Computed values

When LiScTe2 in P-3m1 is calculated with HSE06, the calculated band gap is 1.20 eV. When Sc₂S₃ (scandium(III) sulfide) in #167 is calculated with LDA, the volume is 19.9 Å³/atom. We ran PET-OMAD-S (machine-learned potential) on CdCa₄Te₅ in #139 and found that its shear modulus (Hill average) is 23.27 GPa, its Young's modulus (Hill average) is 58.30 GPa, its elastic constant C11 is 70.05 GPa, its elastic constant C12 is 33.45 GPa, its elastic constant C13 is 15.67 GPa and its elastic constant C33 is 83.65 GPa. We ran PBEsol on PbSi₃C₃Sn in #6 and found that its energy of formation is 0.51 eV/atom. When Al₅P₂As₂Sb in #44 is calculated with r2SCAN, the mean electron mass is 0.36 m_e. When ZnCdS₂ in #160 (-1.6% [0001] uniaxial strain) is calculated with AM05, the energy relative to the unstrained cell is 1.617 meV/atom and the uniaxial stress, positive in tension is -1.507 GPa. When Al₃InN₄ in #38 (biaxially strained by -1.5% in the (001) plane) is calculated with r2SCAN, the calculated smallest direct gap is 2.456 eV. We ran r2SCAN on WO3 in Pbcn (at 9 GPa) (remark: without LO-TO splitting) and found that its top optical phonon is 1095 cm-1. We ran r2SCAN+rVV10 on CrF₆ (chromium hexafluoride) in #148 (external pressure of 4 GPa) (remark: without LO-TO splitting) and found that its top optical phonon is 729 cm-1. We ran AM05 on Al₂GaB₂Sb₅ in #160 (-1% [0001] uniaxial strain) and found that its volume is 24.4 Å³/atom. We ran PET-OMat-S+D3(BJ) (machine-learned potential) on MgBa₂S₂Br₂ in #139 (remark: without LO-TO splitting) and found that its top optical phonon is 378 cm-1. We ran revTPSS on CuPdSrGe₂ in #119 and found that its energy of formation is -0.55 eV/atom. We ran r2SCAN+D4 on LiH2I in P21/m and found that its energy of formation is -0.76 eV/atom. When Ni₂TiZrGe₄ in #99 (external pressure of 15 GPa) is calculated with HISS, the density of states within about 0.2 eV of the Fermi level is 0.341 states/eV per atom. When Sc₄O₄IBr₃ in #8 is calculated with r2SCAN+D3(BJ), the volume is 20.5 Å³/atom. When AlIn₃Mg₂O₈ in #166 (in the Cd₂In₃AlO₈ lattice) is calculated with PBE0, the calculated smallest direct gap is 3.981 eV.